Cu4TiTe4 (space group I-42m, no. 121) / PBEsol / mean atomic volume 22.9 Å³ per atom
LuAgO (space group P4/nmm, no. 129) / r2SCAN / mean atomic volume 17.3 Å³ per atom
Ga3N2Sb (space group Cm, no. 8) / HSE12 / mean atomic volume 16.1 Å³ per atom
GaAlSb2 (space group P2/m) / PET-OMAD-S (machine-learned potential) / mean atomic volume 29.3 Å³ per atom